| crystal | system | theory | remark | initial-state ΔBE(O 1s) vs. the O mean in the defect-free film [eV] | initial-state O 1s core-level binding energy shift relative to the same atom in the defect-free structure [eV] |
|---|---|---|---|---|---|
| amorphous InGaZnO4 (cooled at 270 K/ps) | O atom (bonded to 2 In and 2 Ga; 2.70 Å from the defect) at interstitial H (charge -1; as a hydroxyl; nearest metals Ga at 2.5 Å, Zn at 2.6 Å, Zn at 2.7 Å, In at 2.7 Å and Zn at 2.8 Å) | r2SCAN | not checked against measurements; a learned potential made the glass; it may ionize in a larger cell; metals trap two of the electrons, and in HSE06 such forms are almost never as stable as charge +1; includes a lasting rearrangement of the glass; without the cell's charged background, about 0.2 eV higher per unit of positive charge; with the core hole its sign may differ | -0.06 | 0.01 |